{"compound": "AsCaMg2Sb", "space_group": "P3m1", "system": "neutral Ca_Mg defect (4-fold site), 45-atom cell, from the pure elements", "method": "DFT-PBEsol", "defect formation energy [eV]": -0.22}
{"compound": "Cs2S3TeY2", "space_group": "P3m1", "system": "neutral Cs_i defect, 32-atom cell, from the pure elements", "method": "MACE-MPA-0 (machine-learned potential)", "defect formation energy [eV]": 2.87}
{"compound": "CaMo2O4", "space_group": "Cmcm", "system": "neutral O_i defect, 42-atom cell, from the pure elements", "method": "DFT-PBEsol", "defect formation energy [eV]": -1.25}
{"compound": "CaCuNiSi2", "space_group": "I-4m2", "system": "neutral Vac_Cu defect, 25-atom cell, from the pure elements", "method": "DFT-PBEsol", "defect formation energy [eV]": 1.10}
{"compound": "Al3Ga2In3P8", "space_group": "Pm", "system": "neutral P_i defect, 32-atom cell, from the pure elements", "method": "DFT-r2SCAN", "defect formation energy [eV]": 3.13}
{"compound": "HfS3Se7Sn4", "space_group": "P3m1", "system": "neutral Vac_Se defect (site 7 of 7), 45-atom cell, from the pure elements", "method": "optB88-vdW", "remark": "doubtful: it includes the strain energy of another functional's geometry", "defect formation energy [eV]": 0.95}
{"compound": "Au2NSr4", "space_group": "I4/mmm", "system": "neutral Vac_Sr defect (10-fold site), 35-atom cell, from the pure elements", "method": "DFT-HSE06", "remark": "doubtful: it includes the strain energy of another functional's geometry", "defect formation energy [eV]": 1.78}
{"compound": "Y4Ru3Rh", "space_group": "P4/mmm", "system": "neutral Rh vacancy, 32-atom cell, from the pure elements", "method": "DFT (LDA)", "remark": "doubtful: it includes the strain energy of another functional's geometry", "defect formation energy [eV]": 1.51}